Computed values

Calculations on the (100) surface of Hf<sub>2</sub>Ir<sub>2</sub>La [No. 139] (4.5 Å thick) with DFT-LDA (remark: doubtful: it includes the strain energy of another functional's geometry) yield an E<sub>surf</sub> of 1.70 J/m^2.

With HSE, we obtain for the (001) surface of BaAg2HfSe4 [I222] (12.8 Å film) an E<sub>vac</sub> − E<sub>CBM</sub> of 3.40 eV.

With PET-OMAD-S+D3(BJ) (machine-learned potential), we obtain for P substituting for Te (site 1 of 2) in Al2Te2BrI [Cm] (1 in 12) an energy of substitution of 0.79 eV.

With r²SCAN, we obtain for the (11-20) surface of C<sub>4</sub>Ta<sub>2</sub>WZr [No. 160] (7.9 Å thick) a mean nearest-neighbour distance of 2.103 Å, a vertical distance between the film's topmost and bottommost nuclei of 6.433 Å and a shortest interatomic contact of 1.937 Å.

Calculations on the (110) surface of CaGeSr [No. 216] (10.4 Å thick) with r²SCAN yield an E<sub>surf</sub> of 0.68 J/m^2.

Calculations on Ba<sub>3</sub>LaO<sub>4</sub> [No. 12] with BEEF-vdW (remark: doubtful: it includes the strain energy of another functional's geometry) yield a formation energy of -2.74 eV per atom.

Calculations on the (101) surface of AuGeZr<sub>4</sub> [No. 124] (8.4 Å thick) with HSEsol (remark: doubtful: it includes the strain energy of another functional's geometry) yield an E<sub>surf</sub> of 1.87 J/m^2.

Calculations on the (10-10) surface of K<sub>4</sub>Sb<sub>2</sub>Zn [No. 166] (8.6 Å thick) with GGA-PBEsol yield a calculated E<sub>g</sub> (direct) of 0.472 eV.